First-principles data

PET-OMAD-S+D3(BJ) (machine-learned potential) run on NaLiNb2O6 in R3, No. 146, [0001] axis strained uniaxially by +2% finished: ΔE vs. the undeformed cell = 2.375 meV atom⁻¹, uniaxial stress σ (positive in tension) = 3.341 GPa
BLYP+D3(BJ) run on 2H-SnS2 in P-3m1, -1.6% biaxial strain in the (0001) plane finished: ΔE vs. the undeformed cell = 4.705 meV atom⁻¹, half-trace of the in-plane stress tensor (compression negative) = -2.177 GPa
SCC-DFTB (tight binding) run on cubic diamond (carbon), biaxial ε_∥ = +1%, (001) plane finished: ΔE vs. the undeformed cell = 4.445 meV atom⁻¹, half-trace of the in-plane stress tensor (compression negative) = 12.42 GPa
PET-OMAD-S (machine-learned potential) run on Ba2LaTaO6 in R-3, -0.75% uniaxial strain along [0001] finished: ΔE vs. the undeformed cell = 0.322 meV atom⁻¹, uniaxial stress σ (positive in tension) = -0.891 GPa